First-principles data

According to rev-vdW-DF2, Ti(CH3NCH2)(N(CH3)2)3 adsorbed on Si-terminated TiSi(210) (axes b < c < a) has a net charge of the adsorbed species by Bader analysis of -0.91 e, a change in work function due to adsorption of one adsorbate per 1.95 nm² of -0.86 eV and a highest unscaled harmonic adsorbate frequency ω_max of 3054 1/cm.
According to r2SCAN+rVV10, Hf(NMe2)4 adsorbed on bare monoclinic WO3(001) (associative (non-dissociative) adsorption at 0.92 nm⁻²) (remark: the gap nearly closes, so it's sensitive to the cell and method) has a net charge of the adsorbed species by Bader partitioning of 0.67 e, a vacuum level shift ΔE_vac due to adsorption of -1.84 eV and a modulus of the adsorbate's Hirshfeld-projected spin magnetic moment of 0.49 Bohr magnetons.
According to rev-vdW-DF2, O adatom on Mo(321) precovered with 16.2 Si atoms per nm² (in-plane cell area 1.11 nm²) has a net charge of the adsorbed species by Bader analysis of -1.63 e, a ΔΦ_ads of 0.08 eV and a highest unscaled harmonic adsorbate frequency ω_max of 597 1/cm.
At the rev-vdW-DF2 level, BBB adsorbed on Al-terminated RuAl(100) shows a net charge of the adsorbed species by Bader analysis of -3.32 e, a change in work function due to adsorption of one adsorbate per 1.07 nm² of 0.84 eV and a highest unscaled harmonic adsorbate frequency ω_max of 1122 1/cm.
According to r2SCAN+rVV10, SiCl4 on an amorphous SiO2 film surface with [OH] = 4.1 nm⁻² (associative (non-dissociative) adsorption at 0.69 nm⁻²) (remark: one small patch, and a learned potential made the glass; the surface is metastable, as it has a lower form) has a net charge of the adsorbed species by Bader partitioning of 0.03 e and a vacuum level shift ΔE_vac due to adsorption of -0.04 eV.
At the r2SCAN+rVV10 level, SiH3(NiPr2) on the fully Si–OH terminated 4H-SiC(0001) surface (associative (non-dissociative) adsorption at 1.02 nm⁻²) (remark: an idealized termination) shows a net charge of the adsorbed species by Bader partitioning of 0.01 e and a vacuum level shift ΔE_vac due to adsorption of 0.43 eV.
At the rev-vdW-DF2 level, ring-C6 adsorbed on Al/Ir-terminated IrAl(110) (ring-C6: a ring of bare carbon atoms) shows a net charge of the adsorbed species by Bader analysis of -2.35 e, a change in work function due to adsorption of one adsorbate per 1.02 nm² of 0.05 eV and a highest unscaled harmonic adsorbate frequency ω_max of 1265 1/cm.
At the rev-vdW-DF2 level, adsorbed cyclo[CH(SiH2)CHCHCHCH] on the Si-terminated Mo3Si(110) surface shows a net charge of the adsorbed species by Bader analysis of -0.79 e, a change in work function due to adsorption of one adsorbate per 1.35 nm² of -0.33 eV and a highest unscaled harmonic adsorbate frequency ω_max of 3111 1/cm.